Simulation summary

[r2SCAN+rVV10] CsRbPbCl4 (I4mm): theoretical band gap = 2.94 eV
[r²SCAN] Ni2PtIn (I-4m2): formation enthalpy = -0.20 eV atom⁻¹
[r2SCAN+U+rVV10] C2H14F2Fe2N2O10S2 (P-1): E_above_hull = 53 meV/atom, theoretical density = 2.46 g/cm3
[r²SCAN] Pd12AgAl3 (P4/mmm): average QTAIM atomic volume of Pd = 16.6 Å³, average QTAIM atomic volume of Ag = 15.0 Å³, average QTAIM atomic volume of Al = 7.1 Å³
[r²SCAN] WO2(TeO3) (Cc): energy separation between the two highest valence bands = 0.15 eV
[r²SCAN] Ca2PdScO6 (P21/c): elastic constant C44 = 83.6 GPa, elastic constant C55 = 64.6 GPa, elastic constant C66 = 80.8 GPa, elastic constant C15 = -2.7 GPa, elastic constant C25 = -0.5 GPa, elastic constant C35 = 2.8 GPa
[r2SCAN+rVV10] C15H17NO2S (P-1): EFG V_zz (N) = -9.50 ×10²¹ V/m², electric field gradient asymmetry η at the nitrogen nucleus = 0.35, magnitude of e²qQ/h at the N site = 4.70 MHz, highest ν_NQR(N) = 3.94 MHz, EFG V_zz (S) = 3.72 ×10²¹ V/m², electric field gradient asymmetry η at the sulfur nucleus = 0.34
[r²SCAN] Ni2GaAl (Fm-3m): shear modulus = 66.6 GPa, elastic modulus (E) = 178 GPa, lateral contraction ratio ν = 0.33, theoretical density = 7.53 g/cm3, incompressibility K = 179 GPa, universal anisotropic index = 3.3
[r2SCAN+rVV10] Zr(SO4)2·4H2O (Fddd): electron effective mass along a = 4.3 m_e, electron m* (∥ b) = 5.0 m_e
[r2SCAN+U] AgMnV2O7 (C2): O 2p orbital occupancy per atom = 4.8, normalized first moment of the occupied O 2p projected density of states about the VBM = -3.74 eV
[r2SCAN+rVV10] C28H18Eu2N4O16S2 (P-1): electronic DOS at the Fermi energy = 0.13 per eV per atom
[r2SCAN+U] TiNb3(PO4)6 (P1): Ti atomic magnetic moment μ(Ti) = 0.69 Bohr magnetons
[r²SCAN] CaPdZn2Ga (Imm2): atomic volume = 18.8 Å³/atom
[r2SCAN+rVV10] CaIn2Cl6 (C2/c): average QTAIM atomic volume of Ca = 13.4 Å³, average QTAIM atomic volume of In = 22.2 Å³, average QTAIM atomic volume of Cl = 34.0 Å³
[r²SCAN] HfZrO4 (P-4m2): ratio of bulk to shear moduli (K/G) = 3.08, speed of sound (longitudinal) = 5.82 km/s, transverse sound velocity = 2.77 km/s, average elastic wave velocity v_m = 3.12 km/s, Debye temp. = 415 K, κ_min = 1.3 W/(m K)
[HSE] Sr2PI (R-3m): theoretical E_g^dir = 2.38 eV, theoretical E_g (with SOC) = 2.22 eV, theoretical lowest direct bandgap including spin-orbit interaction = 2.37 eV
[r²SCAN] Ta3Ir5 (Cmmm): minimum tantalum–iridium bond distance d_min = 2.71 Å
[r²SCAN] Li3CuO3 (P42/mnm): shear modulus = 37.5 GPa, elastic modulus (E) = 98.3 GPa, lateral contraction ratio ν = 0.31, theoretical density = 3.29 g/cm3, incompressibility K = 86.1 GPa, universal anisotropic index = 0.54; vs experiment: density 3.17 g/cm³ (Li3AuO3 type, powder)
[r2SCAN+rVV10 shifted to the HSE06 gap] C5H6N2O2S (P-1): refractive index at 589 nm in a direction 49° from the b axis = 1.56, refractive index at 589 nm in a direction 39° from the a axis = 1.86, refractive index (589 nm, 43° from c) = 2.08
[r²SCAN] SmRh4B4 (P42/nmc): Sm 5d orbital occupancy per atom = 2.0, barycentre of the filled part of the Sm 5d band referenced to the Fermi energy = -3.55 eV, Rh 4d orbital occupancy per atom = 8.1, barycentre of the filled part of the Rh 4d band referenced to the Fermi energy = -3.51 eV, B 2p orbital occupancy per atom = 2.4, barycentre of the filled part of the B 2p band referenced to the Fermi energy = -4.64 eV
[r²SCAN] CoNi2ZnN (P4/mmm): bulk modulus B_0 = 210 GPa
[r²SCAN] Sr2CuAu3Sn4 (P-4m2): DOS at the Fermi level (SOC included) = 0.36 per eV per atom
[r²SCAN] CaLaGaO4 (Pnma): electron effective mass along a = 0.48 m_e, c-axis electron effective mass = 0.49 m_e, electron m* (∥ b) = 0.52 m_e
[r²SCAN] NiPd6Zn (P4/mmm): atomic volume = 14.3 Å³/atom